DFT results

| formula | space group | case | method | me* [m_e] |
|---|---|---|---|---|
| trigonal Mo2Se3Te | P3m1, No. 156 | (0001) biaxial strain, ε∥ = +1.6%, ε⊥ = 0 | r2SCAN+rVV10 | 0.68 |